First-principles data

- amorphous InGaZnO4 of low density (5.53 g/cm³), In atom (bonded to 4 O; 3.69 Å from the defect) at an O vacancy holding one H (charge +1; as H on metal; the missing O was bonded to 1 In and 2 Zn; nearest metals Zn at 1.5 Å, Zn at 1.6 Å, In at 2.5 Å, Ga at 2.9 Å and Zn at 3.4 Å): LAK on r²SCAN geometries (remark: such values missed their lab check, which had only other elements; a learned potential made the glass) quadrupole coupling C_Q of ¹¹⁵In -204 MHz